zinc germanium diphosphide (space group Aem2)
functional: PBEsol
strong-absorption onset (α = 10 μm⁻¹): 1.797 eV
reflectance at 589 nm: 41.97 %
real refractive index (589 nm): 4.450
extinction coefficient κ (λ = 589 nm): 0.984
real refractive index (193 nm): 1.334
extinction coefficient κ (λ = 193 nm): 2.678
observed: ZnGeP2 (chalcopyrite, I-42d): refractive index 3.1 (mid-infrared)

Cr2NiO6Sc (space group R3), -3.6% uniaxial strain along [11-20]
functional: WC
net spin moment: 0.30 μB/atom

Cd2Mg3Se6Zn (space group P3m1)
functional: SG4
directional harmonic mean hole mass ⟨1/m_h*⟩⁻¹: 0.396 mₑ
G_H: 14.70 GPa
Young's modulus (Voigt–Reuss–Hill average): 40.24 GPa
c11: 71.28 GPa
c12: 42.93 GPa

InPt2Zr (space group Pm-3m)
functional: HSE06
theoretical bandgap energy: 0.00 eV

ClCrMoS4 (space group P4/nmm)
functional: HSE06
highest spin magnetic moment among all atomic sites: 2.855 Bohr magnetons

Br2IOSb (space group C2/m)
functional: rev-vdW-DF2
volume per atom: 28.2 Å^3/atom

scandium monosilicate (space group Pnma)
functional: r²SCAN
volume per atom: 12.8 Å^3/atom

Ce2CoNNi (space group P4/mmm)
functional: PBEsol+SOC
net spin moment: 0.17 μB/atom

Co3O12SrV4 (space group Im-3), on the lattice of CaCo3V4O12
functional: PBEsol
remark: doubtful
DOS near E_F (about ±0.4 eV): 0.829 states/eV per atom
spin polarization around the Fermi energy: -26.13 %

Al6Fe5Mn (space group P4/mmm), +2.25% shear strain between [110] and [001]
functional: PBEsol+SOC
DOS near E_F (about ±0.4 eV): 1.098 states/eV per atom
highest spin magnetic moment among all atomic sites: 2.152 Bohr magnetons
maximum on-site orbital magnetic moment (absolute value): 0.045 Bohr magnetons

AgCuI4Mg (space group Ama2)
functional: r²SCAN
volume per atom: 35.3 Å^3/atom

CsLaO6Si2 (space group P4/mmm), on the lattice of CsLaGe2O6
functional: HSEsol
theoretical minimum direct band gap: 1.832 eV

CSn7 (space group Pmm2)
functional: PBEsol
DOS near E_F (about ±0.2 eV): 0.221 states/eV per atom

ClCsOTl2 (space group P4/mbm)
functional: PBEsol
density: 6.851 g/cm3
mean nearest-neighbor separation: 2.825 angstrom
unit-cell parameter a: 6.772 angstrom
length of lattice vector c: 6.269 angstrom
average distance from the Tl site to its 2 nearest neighbors: 2.535 angstrom

Fe3Ga2Mn3 (space group Pmmm)
functional: r²SCAN
remark: doubtful: it includes the strain energy of another functional's geometry
ΔH_f: -0.04 eV per atom

TaMoSi3C5 (space group P3m1)
functional: r²SCAN
volume per atom: 11.6 Å^3/atom